DFT results

Q: What does transition-state theory on PBEsol give for an isolated Mo adatom on Mo(110) with in-surface Cr at a concentration of 1/4 ML (remark: not checked against measurements; the added element's arrangement is assumed)?
A: The rate constant k_hop(25 °C) per path, easiest direction is 7.1e-08 s⁻¹, the rate constant k_hop(100 °C) per path, easiest direction is 0.00058 s⁻¹, the rate constant k_hop(250 °C) per path, easiest direction is 17 s⁻¹ and the rate constant k_hop(400 °C) per path, easiest direction is 4900 s⁻¹.

Q: What does LC-ωPBE-D3(BJ)/SMD//B3LYP-D4 give for the aqueous cleavage of the Si-F bond of Si(SiH3)3-F (a cluster model of silicon after a halogen's etch) by water (helped by HF) (3 further explicit waters, etchant at 1 mol/L, associative path) (remark: this method missed its lab check)?
A: The Gibbs free energy of the reactant complex relative to the separated reactants at 25 °C is 27.4 kJ mol⁻¹, the relative Gibbs energy of the intermediate adduct (25 °C, separated reactants taken as zero) is 49.1 kJ mol⁻¹, the Gibbs free energy of TS2 (Si–F bond cleavage with H transfer) relative to the separated reactants at 25 °C is 66.2 kJ mol⁻¹ and the Gibbs free energy change from the separated reactants to the product complex at 25 °C is 39.2 kJ mol⁻¹.

Task: estimate the r2SCAN+rVV10 result for imidazole adsorbed on bare RuO2(110) (coverage 0.85 per nm², intact) (remark: this method missed its lab check; the slab's magnetism is unchecked; the slab's magnetism is probably much exaggerated).
Answer: adsorption energy (negative if bound) -2.22 eV

Task: estimate the RPBE result for Hf_ad on Al-terminated D0_22-Al₃Hf(112) (surface atoms displaced to the lowest-energy structure found in the as-cut cell) (remark: the same calculation in r2SCAN missed its lab check on pure metals' adatoms; its lowest form is Hf on Al's site plus Al adatom; a lower path may exist; no saddle was resolved above the path's highest minimum; the saddle point is unconfirmed; uses lower magnetic states in which it wasn't relaxed).
Answer: migration barrier parallel to [111̄] 1.67 eV, Q_∥ (E_f + E_m) for diffusion parallel to [111̄], stoichiometric crystal at 300 °C 3.13 eV, migration barrier along [111̄] relative to the lowest metastable state on the path 0.66 eV, migration energy barrier transverse to [111̄] 1.52 eV, ΔE_f + ΔE_m for diffusive transport perpendicular to [111̄], stoichiometric crystal at 300 °C 2.98 eV and barrier height for diffusion across [111̄] (lowest metastable state on the path taken as zero) 0.46 eV

Task: estimate the HSE06 on r2SCAN+rVV10 geometries result for Al₀.₇₅Sc₀.₂₅N, layered hexagonal, buckling suppressed by constraint, B dopant on 8.33% of cation sites (unstressed, disorder represented by a single Al₃₂Sc₁₂B₄N₄₈ quasirandom cell) (remark: this method missed its lab check).
Answer: calculated E_gap (counting any defect levels) 2.7 eV

Task: estimate the r2SCAN molecular dynamics result for one impact of a neutral 25 eV Ar atom on fluorinated monoclinic HfO2(-111), with 18.3 F per nm² (incident along the normal, aimed at a point 0.1 Å from the middle of the widest gap between the top atoms, on a line that passes 1.73 Å from F 1.0 Å above the top and 1.85 Å from F 0.3 Å above the top, slab at 0 K) (remark: not checked against measurements; one trajectory, not a mean).
Answer: number of the slab's bonds left broken (between the atoms that remain, after relaxing) 1 and number of new bonds in the slab (between the atoms that remain, after relaxing) 0.00

Q: What does HSE06 ΔSCF on r2SCAN geometries give for amorphous InZnO_x (In/Zn = 1/1) (pristine, quenched model 2) (remark: such values missed their lab check; a learned potential made the glass)?
A: The shift in the average binding-energy separation (O 1s minus In 3d) with respect to crystalline In₂O₃ is -0.16 eV and the shift in the average binding-energy separation (O 1s minus Zn 2p) with respect to crystalline ZnO is -0.41 eV.

Q: What does r²SCAN give for an In atom (bonded to 6 O; to 5 O without the defect; 3.79 Å from the defect) at an O vacancy holding two H (charge 0; as two H on metals; the missing O was bonded to 3 In; nearest metals In at 1.9 Å, In at 2.1 Å, In at 2.1 Å, In at 3.7 Å and In at 3.7 Å) in amorphous InGaO_x (In/Ga = 3/1) (remark: not checked against measurements; a learned potential made the glass; with the core hole its sign may differ)?
A: The initial-state indium 1s core-electron binding energy minus its mean value in the film without defects is 0.10 eV and the initial-state contribution to the In 1s binding energy shift, referenced to the same atom with no defect present is 0.05 eV.

Task: estimate the DD-r2SCAN result for the Oᵢ–V_Si complex in diamond cubic silicon (Fd3̄m) (lowest formation energy configuration for each q).
Answer: acceptor ionization energy (0/1-) 0.82 eV, pressure coefficient of ε(0/-1) − E_V 19 meV/GPa and linear pressure coefficient of E_CBM − ε(0/-1) -36 meV/GPa

Task: estimate the ωB97M-V//PBE0-D3(BJ) result for the gas-phase reaction SnCl3(NMe2) → SnCl3 + NMe2 (remark: not checked against measurements).
Answer: bond dissociation enthalpy at 298 K 243.0 kJ mol⁻¹, Gibbs free energy of reaction at 298 K and 1 bar 188 kJ mol⁻¹, Gibbs free energy of reaction at 500 K and 1 bar 149 kJ mol⁻¹ and Gibbs free energy of reaction at 700 K and 1 bar 112 kJ mol⁻¹

Q: What does scalar-relativistic ωB97M-V give for an isolated pair of neutral Sc and Bi atoms (lowest electronic state found, relative to the separate atoms) (remark: not checked against measurements; lacks spin-orbit coupling, which matters here)?
A: The pair potential V(r) at r = 1.1 Å is 136.8 eV, the pair potential V(r) at r = 1.2 Å is 93.61 eV, the pair potential V(r) at r = 1.3 Å is 64.38 eV, the pair potential V(r) at r = 1.4 Å is 43.92 eV, the pair potential V(r) at r = 1.5 Å is 29.96 eV and the pair potential V(r) at r = 1.6 Å is 20.18 eV.

Task: estimate the B3LYP-D4/C-PCM result for the second transition structure in the reaction where the OH⁻ anion cleaves the Si–N bond of Si(NH₂)₂F–NHSiH₃ (a molecular model of silicon nitride) in water (1 further explicit water, etchant at 1 mol/L, associative path; at this point: H transfer).
Answer: Si–N_LG distance (LG: leaving group) 1.994 Å and imaginary frequency magnitude 816 cm^-1

Q: What does r2SCAN + T-matrix and Boltzmann transport give for Se_N in wurtzite aluminum nitride (P6₃mc) (defect charge +1, conc. 1E20 cm-3, temp. 300 K, relaxation-time approx., w/o free-carrier scattering) (remark: this method missed its lab check on dopants that give free carriers; the defect's scattering is probably a little low)?
A: The phonon frequency at 50% cumulative lattice thermal conductivity is 3.3 THz and the phonon mean free path Λ corresponding to a normalized cumulative thermal conductivity of 50% is 170 nm.

Task: estimate the r2SCAN+rVV10 on rev-vdW-DF2 geometries result for an ordered monolayer of the amine C8H19N (R-NH2 → RNH2*, R = octyl) on bare Cu(111) (5.21 molecules per nm², 2 per cell) (remark: not checked against measurements; not every molecule is bonded to the surface).
Answer: energy of reaction per attached molecule starting from the unfunctionalised substrate and the gas (negative if downhill) -1.26 eV

Q: What does HSE06 on r2SCAN geometries give for an O atom (bonded to 2 In and 2 Zn; to 3 In and 1 Zn without the defect; 2.85 Å from the defect) at interstitial H (charge -1; as a hydroxyl; nearest metals In at 2.5 Å, In at 2.6 Å, Zn at 2.6 Å, Zn at 2.7 Å and In at 2.9 Å) in amorphous multicomponent oxide with In, Ga and Zn cations in a mole ratio of 5:1:6 (remark: such values missed their lab check; a learned potential made the glass; it may ionize in a larger cell; metals trap two of the electrons, and in HSE06 such forms are almost never as stable as charge +1; includes a lasting rearrangement of the glass)?
A: The C_Q(¹⁷O) is -3.22 MHz.

Task: estimate the rev-vdW-DF2 result for cyclo[CH2CH2CH2CH2CHCH] adsorbed on Si-terminated Mo3Si(110).
Answer: adsorption zero-point energy difference, adsorbed minus free state 0.01 eV, Bader net charge Q_ads 0.00 e, adsorption-induced work function change at a coverage of one adsorbate per 1.35 nm² -0.48 eV and maximum harmonic vibrational wavenumber of the adsorbate 3064 cm^-1

Q: What does unimolecular rate theory on CCSD(T)//PBE0-D3(BJ) give for gaseous CH2NCCH (10 Pa in a N₂ background of 100 Pa) (remark: the same calculation in ωB97M-V missed its lab check on main-group rates; faster routes may be missing)?
A: The lg(k_upper / s⁻¹) at 100 °C, one-step unimolecular decomposition, sum over channels is -41.6, the lg(k_upper / s⁻¹) at 200 °C, one-step unimolecular decomposition, sum over channels is -29.2, the lg(k_upper / s⁻¹) at 300 °C, one-step unimolecular decomposition, sum over channels is -21.2 and the lg(k_upper / s⁻¹) at 400 °C, one-step unimolecular decomposition, sum over channels is -15.6.

Q: What does PBE0-D3(BJ)/SMD//B3LYP-D4 give for the aqueous cleavage of the Si-N bond of Si(NH2)3-NHSiF3 (a cluster model of silicon nitride) by water (helped by H3PO4) (3 further explicit waters, etchant at 1 mol/L, associative path) (remark: this method missed its lab check)?
A: The Gibbs free energy at 25 °C of adduct intermediate Int5 referenced to the infinitely separated reactants is -10.2 kJ mol⁻¹, the Gibbs free energy of TS6 (Si-N bond cleavage) relative to the separated reactants at 25 °C is 3.0 kJ mol⁻¹ and the Gibbs free energy change from the separated reactants to the product complex at 25 °C is -87.1 kJ mol⁻¹.

Q: What does ωB97M-V//ωB97X-D3(BJ) give for gaseous PtS (name: platinum monosulfide)?
A: The energy of the optimised cation relative to the vertically ionised molecule is -0.01 eV and the energy of the relaxed anion relative to the anion at the neutral geometry is -0.03 eV.

Task: estimate the LAK on r2SCAN geometries result for an In atom (bonded to 5 O; 3.84 Å from the defect) at an O vacancy (charge +2; the missing O was bonded to 2 Ga and 1 Zn; nearest metals Zn at 1.7 Å, Ga at 2.6 Å, Ga at 2.8 Å, Ga at 3.6 Å and Ga at 3.7 Å) in InGaZnO₄ (amorphous, low density, 5.24 g/cm³) (remark: such values missed their lab check, which had only other elements; a learned potential made the glass; includes a lasting rearrangement of the glass).
Answer: ¹¹⁵In NQCC (C_Q) 267 MHz

Q: What does r2SCAN on r2SCAN+rVV10 geometries give for a C atom (in C12H33HfN4; bonded to 3 H and C; 1.1 Å above the adsorbate-free surface's top heavy atom) of reacted Hf(NEtMe)4 (turned into C12H33HfN4 (with H from the slab, on O)) on OH-terminated amorphous Al₂O₃ (7.2 OH nm⁻²) (θ = 0.45 nm⁻²) (remark: one small patch, and a learned potential made the glass; the surface is metastable, as it has a lower form; other products may be lower)?
A: The net Bader charge of the carbon atom in the ground state is 0.01 e, the Q_Bader of C (final state, incl. core-hole charge) is -1.13 e and the Bader electrons gained by the adsorbate upon core-hole creation (overestimates the charge transfer) is 0.07.

Q: What does PBEsol on rescaled r2SCAN geometries give for O trapped at a vacancy of Co in CoSi (P213) (O next to 2 Si and 1 Co, including the vacancy's formation, O taken from O2 gas, removed Co referred to the pure element) (remark: not checked against measurements)?
A: The solution energy E_sol excluding zero-point energy is 1.05 eV and the solution energy including r2SCAN zero-point energy is 1.10 eV.

Task: estimate the RPBE//rev-vdW-DF2 result for CHCHCCHC* → CHCCHC* + CH* on Co(0001).
Answer: transition-state energy relative to the adsorbed reactant 1.21 eV

Task: estimate the r2SCAN+rVV10 result for MoOF4 adsorbed on amorphous MoO₃, OH coverage 4.1 nm⁻² (native MoOx model) (A = 1.46 nm² per cell) (remark: one patch of a glass that a learned potential made).
Answer: dipole moment change per cell upon adsorption (positive end outward = positive) 0.01 e Å, zero-point correction to the adsorption energy, ΔE_ZPE 0.03 eV and adsorption entropy from harmonic vibrational frequencies at 250 °C and 1 bar -170 J/(mol K)